AlCu2Hf (P63/mmc, #194), tin atom occupying an aluminum lattice site, 1 in 8
functional: DFT-PBEsol
substitutional energy: 0.32 eV

chalcopyrite-type CuPN2, rhenium atom occupying a phosphorus lattice site, 1 in 10
functional: hybrid DFT (HSE06)
calculated maximum bandgap in the neighbourhood of the Fermi energy: 1.387 eV
calculated gap between the highest occupied and lowest unoccupied levels: 1.387 eV

W3Ta13 (Amm2, #38), neutral oxygen in an interstitial position, 32-atom cell, Ta-rich
functional: N12
remark: doubtful: it includes the strain energy of another functional's geometry
E_form: -3.38 eV

CaGe2O5 (Pbam, #55), cadmium atom occupying a calcium lattice site, 1 in 4
functional: DFT (LDA)
remark: doubtful: it includes the strain energy of another functional's geometry
substitutional energy: 4.99 eV

InAg4Sc5 (P4/mmm, #123)
functional: DFT-PBEsol
density of states within about 0.4 eV of the Fermi energy: 0.973 states/eV per atom

Cu2HgSnS2Te2 (Fmm2), Zn substituting for Hg, 1 in 4
functional: DFT-PBEsol
substitutional energy: -0.72 eV

low-pressure magnesium boron nitride, tungsten atom occupying a magnesium lattice site (3-fold site), 1 in 24
functional: BEEF-vdW
remark: doubtful: it includes the strain energy of another functional's geometry
substitutional energy: 4.96 eV

MgScPd4Sn2 (R-3m), neutral Mg vacancy, 32-atom cell, from the pure elements
functional: r2SCAN+SOC
remark: doubtful: it includes the strain energy of another functional's geometry
E_form: 1.84 eV

Ti3C2O (010) (C2/m, #12), 13.6 Å film
functional: BEEF-vdW
workfunction: 3.40 eV

NiNb4As (101) (P4/mcc, #124), 3.9 Å film
functional: DFT-PBEsol
workfunction: 4.15 eV

Pd7Co (Fm-3m, #225), neutral hydrogen in an interstitial position, 32-atom cell, Pd-rich
functional: DFT (r2SCAN)
remark: doubtful
E_form: 0.10 eV

Ga3ZnPt4La2 (P-4m2, #115), neutral platinum on the gallium site (5-fold site), 30-atom cell, from the pure elements
functional: hybrid DFT (HSE06)
remark: doubtful: it includes the strain energy of another functional's geometry
E_form: 0.47 eV